Task: estimate the r2SCAN result for sodium tantalate [R3c, No. 161].
Answer: D_calc 7.070 g cm⁻³, average nearest-neighbor distance 2.027 Å, unit cell dimension a 5.486 Å, lattice parameter c 13.62 Å and Na-site bond length averaged over the 6 nearest neighbours 2.507 Å
Measurements on NaTaO3 (perovskite type, Pnma) find a density of 7.119 g/cm³ (X-ray cell volume).

Q: What does r2SCAN give for AlB2P3 [P3m1, No. 156]?
A: The D_calc is 2.711 g cm⁻³, the average nearest-neighbor distance is 2.029 Å, the unit cell dimension a is 3.409 Å, the lattice parameter c is 8.614 Å and the average distance from the P site to its first coordination shell is 2.041 Å.

Task: estimate the PBEsol result for Li2HF [C2/m, No. 12].
Answer: D_calc 1.753 g cm⁻³, average nearest-neighbor distance 1.988 Å, unit cell dimension a 4.911 Å, b-axis length 8.486 Å, lattice parameter c 4.899 Å and β angle of the conventional unit cell 109.4 °

Q: What does r2SCAN give for LaYO4 [Cm, No. 8]?
A: The D_calc is 5.712 g cm⁻³, the average nearest-neighbor distance is 2.027 Å, the unit cell dimension a is 6.660 Å, the b-axis length is 3.981 Å, the lattice parameter c is 6.462 Å and the β angle of the conventional unit cell is 98.01 °.

Task: estimate the r2SCAN result for Ca3CuAl3Si2 [P-62m, No. 189].
Answer: D_calc 2.982 g cm⁻³, average nearest-neighbor distance 2.762 Å, unit cell dimension a 6.890 Å, lattice parameter c 4.347 Å and Cu-site bond length averaged over the 9 nearest neighbours 2.777 Å

Q: What does r2SCAN+D3(BJ) give for vanadium diselenide [R3m, No. 160]?
A: The D_calc is 5.699 g cm⁻³, the average nearest-neighbor distance is 2.488 Å, the unit cell dimension a is 3.330 Å, the lattice parameter c is 19.02 Å and the Se-site bond length averaged over the 3 nearest neighbours is 2.488 Å.

Task: estimate the r2SCAN result for Sc3Si [Pm-3m, No. 221].
Answer: D_calc 3.392 g cm⁻³, average nearest-neighbor distance 3.044 Å, unit cell dimension a 4.305 Å and Si-site bond length averaged over the 12 nearest neighbours 3.044 Å

Q: What does r2SCAN give for TiNi3Li2 [P4/mmm, No. 123]?
A: The D_calc is 5.609 g cm⁻³, the average nearest-neighbor distance is 2.473 Å, the unit cell dimension a is 2.976 Å, the lattice parameter c is 7.948 Å and the Li-site bond length averaged over the 12 nearest neighbours is 2.580 Å.

Task: estimate the r2SCAN result for Sn9Si [I-4] (remark: doubtful: two programs disagree under PBEsol).
Answer: D_calc 5.428 g cm⁻³

Task: estimate the r2SCAN result for SnHfSiGeO7 [P1, No. 1].
Answer: D_calc 5.874 g cm⁻³, average nearest-neighbor distance 1.765 Å, unit cell dimension a 4.751 Å, b-axis length 5.593 Å, lattice parameter c 5.629 Å and mean Ge–neighbor distance (4 nearest neighbors) 1.752 Å

Task: estimate the r2SCAN result for Ti2V2NiZn [I-4m2, No. 119].
Answer: D_calc 6.336 g cm⁻³, average nearest-neighbor distance 2.567 Å, unit cell dimension a 4.277 Å, lattice parameter c 18.44 Å, mean Ti–neighbor distance (12 nearest neighbors) 2.764 Å and mean V–neighbor distance (12 nearest neighbors) 2.759 Å

Task: estimate the r2SCAN result for Zn6SnO8 [Fm-3m, No. 225].
Answer: D_calc 6.646 g cm⁻³, average nearest-neighbor distance 2.104 Å, unit cell dimension a 8.612 Å and Sn-site bond length averaged over the 6 nearest neighbours 2.048 Å

Task: estimate the HSE06 result for K2HgTe2 [I4/mmm].
Answer: D_calc 3.755 g cm⁻³, average nearest-neighbor distance 3.010 Å, unit cell dimension a 5.082 Å, lattice parameter c 18.29 Å and K-site bond length averaged over the 5 nearest neighbours 3.610 Å

Q: What does r2SCAN give for Nb5VC6 [P-3m1, No. 164]?
A: The D_calc is 7.473 g cm⁻³, the average nearest-neighbor distance is 2.207 Å, the unit cell dimension a is 3.138 Å, the lattice parameter c is 15.31 Å and the Nb-site bond length averaged over the 6 nearest neighbours is 2.231 Å.

Q: What does r2SCAN give for GaAl4N2Sb3 [I-4m2, No. 119]?
A: The D_calc is 4.872 g cm⁻³, the average nearest-neighbor distance is 2.229 Å, the unit cell dimension a is 3.688 Å, the lattice parameter c is 28.61 Å and the Sb-site bond length averaged over the 4 nearest neighbours is 2.630 Å.

Task: estimate the r2SCAN result for W3Ge [Pm-3n, No. 223].
Answer: D_calc 16.96 g cm⁻³, average nearest-neighbor distance 2.554 Å, unit cell dimension a 4.963 Å and W-site bond length averaged over the 14 nearest neighbours 2.884 Å